TaMo4N5 (Amm2) was studied in DFT-r2SCAN, where its electron-phonon coupling constant λ equals 1.064 and its electrons' mean free path at 300 K equals 2.320 nm.